Computed values

## aqueous cleavage of the Si-O bond of SiF2-O in the ring SiF2O(SiH2O) (a cluster model of strained SiO2) by water, 3 further explicit waters, in pure water, associative path
B3LYP-D4/C-PCM results
remark: this method missed its lab check; rough, as its top isn't a saddle
free energy rise between the two structures that determine the ωB97M-V barrier (25 °C): 21.7 kJ/mol

## Si–N bond cleavage in Si(OH)₃-NHBH₂ (a cluster model of SiBN) by HF together with H₃O⁺ in aqueous solution, 3 further explicit waters, etchant at 1 mol/L, its parts already together, associative path
B3LYP-D4/C-PCM results
remark: this method missed its lab check; ωB97M-V's Si-N barriers are far below those from measured etch rates
free energy rise between the two structures that determine the ωB97M-V barrier (25 °C): 66.8 kJ/mol

## acidic Si–N hydrolysis (cluster: Si(CH₃)₃-NHSiH₃, model for: SiCN, etchant: aq. H₃O⁺), 3 further explicit waters, etchant at 1 mol/L, associative path
B3LYP-D4/C-PCM results
remark: this method missed its lab check; ωB97M-V's Si-N barriers are far below those from measured etch rates
free energy rise between the two structures that determine the ωB97M-V barrier (25 °C): 44.0 kJ/mol

## water attack facilitated by H₃PO₄(aq) on the SiN_x model cluster Si(NH₂)(OH)₂-NHSiH₃ with rupture of the Si–N bond, 3 further explicit waters, etchant at 1 mol/L, associative path
B3LYP-D4/C-PCM results
remark: this method missed its lab check; probably overstates the barrier, as another protonated group would leave first; ωB97M-V's Si-N barriers are far below those from measured etch rates
free energy rise between the two structures that determine the ωB97M-V barrier (25 °C): 37.6 kJ/mol

## the aqueous cleavage of the Ga-As bond of Ga(OH)2(H2O)-AsH2 (a cluster model of GaAs) by acid hydrolysis with H3O⁺, 3 further explicit waters, etchant at 1 mol/L, hydrolysis
B3LYP-D4/C-PCM results
remark: this method missed its lab check; the metal has fewer neighbors than in many solids, so may react far more easily than its film; the metal may hold too few waters; ωB97M-V's barriers on metals are below measured ones
free energy rise between the two structures that determine the ωB97M-V barrier (25 °C): 67.7 kJ/mol

## the aqueous cleavage of the Si-H bond of Si(SiH3)3-H (a cluster model of silicon) by HF2⁻ with NH4⁺, 3 further explicit waters, etchant at 1 mol/L, its parts already together, associative path
B3LYP-D4/C-PCM results
remark: this method missed its lab check
free energy rise between the two structures that determine the ωB97M-V barrier (25 °C): 103.1 kJ/mol

## In–O cleavage of [In(OH)₃-OSi(OH)₃]⁻(aq) by HF₂⁻(aq) (In silicate cluster model), 3 further explicit waters, etchant at 1 mol/L, a path on which the metal first binds the new group
B3LYP-D4/C-PCM results
remark: this method missed its lab check; continuum solvation is poor at so high a charge; the metal has fewer neighbors than in many solids, so may react far more easily than its film; the metal may hold too few waters; ωB97M-V's barriers on metals are below measured ones; forms with a further bridge, which can be much lower, were left out
free energy rise between the two structures that determine the ωB97M-V barrier (25 °C): 21.7 kJ/mol

## strained SiO₂ etching by OH⁻(aq) (ring cluster SiF₂O(SiH₂O), Si-O bond broken at SiF₂-O), 3 further explicit waters, etchant at 1 mol/L, associative path
B3LYP-D4/C-PCM results
remark: this method missed its lab check; rough, as its top isn't a saddle
free energy rise between the two structures that determine the ωB97M-V barrier (25 °C): 32.6 kJ/mol